Calculated properties

## Ni2FeAsO6 in R3, No. 146
HSE06 hybrid DFT results
calculated Eg: 3.09 eV

## Li4MnCl6F in I-4m2, No. 119
r²SCAN+U results
calculated Eg: 0.32 eV

## Ti3SnO8 in Immm
HSE06 hybrid DFT results
calculated Eg: 3.38 eV

## ZnAl2Te2Se2 in P1, No. 1
HSE06 hybrid DFT results
calculated Eg: 2.76 eV

## Li3Ce2PuS6 in C2/m, No. 12
r2SCAN meta-GGA results
calculated Eg: 0.32 eV

## Li4GaSbO6 in C2, No. 5
r2SCAN meta-GGA results
calculated Eg: 4.54 eV

## Ta4GeC2S in P-6m2
r2SCAN meta-GGA results
calculated Eg: 0.00 eV

## BaSnS2 in Pmn2_1, No. 31
HSE06 hybrid DFT results
calculated Eg: 1.38 eV
observed: BaSnS2 (monoclinic, P21/c): band gap = 2.4 eV

## C8H7FO3 in C2, No. 5
HSE06 hybrid DFT results
calculated Eg: 4.44 eV

## AgAlSnS4 in Imma
r2SCAN meta-GGA results
calculated Eg: 0.88 eV

## Cs2Cu2MgBr6 in C2/m, No. 12
HSE06 hybrid DFT results
calculated Eg: 2.78 eV

## Mg2Pd2Sn in P4/mbm, No. 127
HSE06 hybrid DFT results
calculated Eg: 0.00 eV

## Pd2ZnSi in Cmcm
r2SCAN meta-GGA results
calculated Eg: 0.00 eV

## Cu3ZnF7 in R3m, No. 160
HSE06 hybrid DFT results
calculated Eg: 0.36 eV

## Zn(HSO4)2 in P2_1/c, No. 14
HSE06 hybrid DFT results
calculated Eg: 7.12 eV

## La3Sc5 in Cmmm, No. 65
r2SCAN meta-GGA results
calculated Eg: 0.00 eV